We ran r2SCAN with HSE06 band edges on the point defect V_Sr in monoclinic SrSi₇N₁₀ (No. 7) (in the growth that favours it most) and found that its defect formation energy of the +1 charge state for EF at the valence band edge is 5.70 eV, its defect formation energy of the -1 charge state for EF at the valence band edge is 6.16 eV and its defect formation energy of the -2 charge state for EF at the valence band edge is 7.88 eV. When Pm on Li's site in β-Li3PO4 (Pmn21) (site 2a at 0 0.16 0) is calculated with r2SCAN with HSE06 band edges (remark: further charges may be stable; 4f levels left out), the charge-state transition level (0/2+) referenced to the VBM is 5.20 eV, the charge-state transition level (0/2+) under the CBM is 2.82 eV, the charge-state transition level (2-/0) referenced to the VBM is 7.27 eV and the charge-state transition level (2-/0) under the CBM is 0.74 eV. We ran r2SCAN on an isolated Cu solute atom in tetragonal Ni₃Fe (No. 139) (remark: it replaces Ni) and found that its solution energy at the solubility limit is 0.28 eV and its volume change of the host lattice is 0.8 Å³ per solute atom. When the point defect Si_Sb in monoclinic CuBi₂SbO₆ (No. 14) is calculated with HSE06 (remark: further charges may be stable), the charge-state transition level (-/0) referenced to the VBM is 0.55 eV and the charge-state transition level (-/0) under the CBM is 2.32 eV. When the (0001) surface plane of rhombohedral ZrHfN₂ (No. 166) (terminated by half a plane of Zr over N) is calculated with r2SCAN, the work function Φ is 3.86 eV. We ran r2SCAN with HSE06 band edges on the point defect V_Si in sillenite-type Bi₁₂SiO₂₀ (remark: further charges may be stable) and found that its charge-state transition level (+/2+) referenced to the VBM is 0.28 eV, its charge-state transition level (+/2+) under the CBM is 3.32 eV, its charge-state transition level (4-/+) referenced to the VBM is 1.27 eV and its charge-state transition level (4-/+) under the CBM is 2.34 eV. When the point defect Zr_Y in cubic YLa₃O₆ (No. 206) (in the growth that favours it most) is calculated with r2SCAN with HSE06 band edges (remark: further charges may be stable), the energy of defect formation with the Fermi level at the gap centre is -1.32 eV. We ran r2SCAN on the (100) surface plane of cubic Laves phase Al₂Gd (terminated by half a plane of Gd over 2 Al) and found that its atom-projected moment m of the Gd atoms closest to the surface is 7.44 μ_B. When the (010) surface plane of monoclinic K₄P₂S₆·4H₂O (No. 14) (terminated by K over KS, from the bulk band edges) is calculated with r2SCAN, the conduction band minimum below the vacuum level is 1.40 eV. We ran r2SCAN with HSE06 band edges on the point defect F_O in xenotime ErPO₄ (in the growth that favours it most) and found that its defect formation energy of the +1 charge state for EF at the valence band edge is -2.41 eV, its defect formation energy of the 0 charge state for EF at the valence band edge is 2.72 eV and its defect formation energy of the -1 charge state for EF at the valence band edge is 7.06 eV. We ran r2SCAN on the (110) surface of Ba2MgTeO6 (Fm-3m) (ending in 2 O over Ba2MgTeO2) and found that its out-of-plane displacement of outer oxygen atoms (positive away from the slab centre) is -0.13 Å. We ran r2SCAN on the (100) surface plane of monoclinic Zr₅N₂ (No. 15) (terminated by Zr over N) and found that its work function Φ is 2.99 eV.